Computed values

We ran DFT-HSE06 on CsRbPb2Br6 (space group P4/mmm) and found that its calculated minimum direct energy gap is 2.443 eV.
When scandium nitride (space group No. 186) (on the lattice of InN) is calculated with DFT-HSE06, the calculated minimum direct energy gap is 4.074 eV. In the lab, unstrained ScN (rock-salt, Fm-3m) shows a smallest direct gap of 2.1 eV.